DFT results

KYLuF7 in Amm2 by MS-PBEl (remark: doubtful: the cell and its end members may not have kept one structure) -> excess enthalpy over a mechanical mixture of Cmmm KY2F7 and Cmmm KLu2F7 0.905 meV per atom